B-Ta2O5, B_i defect
functional: DFT-r2SCAN
QTAIM charge of the B atom with the defect in the +3 charge state: 2.44 e

tungstenite (WS2) (P6_3/mmc), B_W defect
functional: r2SCAN+rVV10
remark: this charge state isn't settled
QTAIM charge of the B atom with the defect in the -1 charge state: 1.61 e

cubic Y2O3, B_Y defect, on the 8a site with 6 O neighbours at a mean 2.28 Å
functional: DFT-r2SCAN
QTAIM charge of the B atom with the defect in the +4 charge state: 2.40 e
QTAIM charge of the B atom with the defect in the 0 charge state: 2.40 e

CaF2 (Fm-3m), B on F's site
functional: DFT-r2SCAN
remark: this charge state isn't settled
QTAIM charge of the B atom with the defect in the -4 charge state: -2.83 e

cubic SrTiO3 (Pm-3m), interstitial B
functional: DFT-r2SCAN
QTAIM charge of the B atom with the defect in the +3 charge state: 2.36 e

3C-SiC (F-43m), B_Si defect
functional: DFT-r2SCAN
QTAIM charge of the B atom with the defect in the -1 charge state: 1.77 e

2H-MoSe2 (P63/mmc), B on Mo's site
functional: r2SCAN+rVV10
remark: this charge state isn't settled
QTAIM charge of the B atom with the defect in the 0 charge state: 0.78 e
QTAIM charge of the B atom with the defect in the -1 charge state: 0.81 e

ZnTe (F-43m), B on Te's site
functional: r2SCAN+rVV10
remark: this charge state isn't settled
QTAIM charge of the B atom with the defect in the -1 charge state: -0.57 e